Simulation summary

Crystal & Case & Functional & Remark & Result \\
\hline
bare C54-phase TiSi$_{2}$(001) & surface Ti atom (bonded to 8 Si, and to C of the adsorbate; level with the adsorbate-free surface's top heavy atom) beside reacted SiHMe3 (split into C3H9Si (on Si and Ti) and H (on Si and Ti)), coverage 0.64 per nm² & PBEsol ΔSCF on r2SCAN+rVV10 geometries & its lab check passed, but had no case like this; the thin slab distorts; the surface is metastable, as it has a lower form; other products may be lower & core-level Ti 2p3/2 binding-energy shift (relative to the substrate's own line) 0.55 eV \\
TiN(111) slab capped by a complete O plane in place of the next N plane, with one O–H bond per three capping O atoms & surface Ti atom (bonded to 6 N; 3.6 Å below the surface's top heavy atom; one of 12 alike) & r2SCAN ΔSCF on r2SCAN+rVV10 geometries & its lab check passed, but had no case like this; an idealized termination & core-level Ti 2p3/2 binding-energy shift (relative to the substrate's own line) -0.12 eV; initial-state part of the Ti 2p3/2 shift (relative to the substrate's own line) -0.13 eV; final-state (screening) part of the Ti 2p3/2 shift (relative to the substrate's own line) 0.01 eV \\
OH-terminated anatase TiO$_{2}$(001) (4.7 terminal OH nm⁻²) & surface Ti atom (bonded to 5 O, and to S of the adsorbate; 1.6 Å below the adsorbate-free surface's top heavy atom) beside intact adsorbed EtSH, coverage 0.78 per nm² & r2SCAN ΔSCF on r2SCAN+rVV10 geometries & its lab check passed, but had no case like this; the real surface's full reconstruction is left out; less sure for a transition metal in a compound & core-level Ti 2p3/2 binding-energy shift (relative to the substrate's own line) -0.21 eV; initial-state part of the Ti 2p3/2 shift (relative to the substrate's own line) -0.26 eV; final-state (screening) part of the Ti 2p3/2 shift (relative to the substrate's own line) 0.05 eV \\
clean Ru(0001) surface & Ti atom (in I3Ti; bonded to 3 I, and to 3 Ru of the surface) of reacted TiI4 (split into I3Ti (on Ru) and I (on Ru)), coverage 0.99 per nm² & RPBE ΔSCF on r2SCAN+rVV10 geometries & not checked against measurements; other products may be lower; less sure for a transition metal in a compound & core-level Ti 2p3/2 binding-energy shift (relative to Ti bonded to 4 I in gaseous titanium tetraiodide, after adding the adsorbate-free surface's work function) -3.80 eV \\